DFT results

Within r2SCAN, a neutral O vacancy in CaAg2O4 [I41/a] is found to have a change in net magnetic moment per vacancy of 0.00 μ_B.
Within r2SCAN, a neutral oxygen-site vacancy (V(O)) in double perovskite LiBa2OsO6 is found to have a change in net magnetic moment per vacancy of 2.15 μ_B.
Within r2SCAN+rVV10, a neutral molybdenum-site vacancy (V(Mo)) in 3R-molybdenum sulfide selenide [R3m] is found to have a change in net magnetic moment per vacancy of 0.00 μ_B.
Within HSE06+D3, a neutral sulfur-site vacancy (V(S)) in SnS (tin monosulfide) [Pnma] is found to have a change in net magnetic moment per vacancy of 0.00 μ_B.
A neutral Ag vacancy in Ag3NbSe4 [P-43m] was studied in r2SCAN+rVV10, where its change in net magnetic moment per vacancy equals 0.00 μ_B.
A neutral Pt vacancy in Hf2PdPtAlSb [R3m] was studied in r2SCAN, where its change in net magnetic moment per vacancy equals 0.00 μ_B.
Within r2SCAN, a neutral oxygen-site vacancy (V(O)) in Cu6ZnO8 [Fm-3m] is found to have a change in net magnetic moment per vacancy of -0.66 μ_B.
A neutral antimony-site vacancy (V(Sb)) in OsPt2Sb2As2Te2 [Pbca] was studied in r2SCAN+rVV10, where its change in net magnetic moment per vacancy equals 0.00 μ_B.
Within r2SCAN, a neutral oxygen-site vacancy (V(O)) in LuSc(BO3)2 [R-3] is found to have a change in net magnetic moment per vacancy of 0.00 μ_B.
Within r2SCAN, a neutral oxygen-site vacancy (V(O)) in K3LaIr6O19 [R3] is found to have a change in net magnetic moment per vacancy of 0.07 μ_B.
Within r2SCAN, a neutral tungsten-site vacancy (V(W)) in Y5TaWO12 [P-1] is found to have a change in net magnetic moment per vacancy of 0.00 μ_B.
A neutral vanadium-site vacancy (v(V)) in Ca3VO4 [Cmmm] was studied in r2SCAN+U, where its change in net magnetic moment per vacancy equals 1 μ_B.